First-principles data

Co3Cu5 in R-3m was studied in DFT-PBEsol, where its atomic volume equals 11 A^3/atom.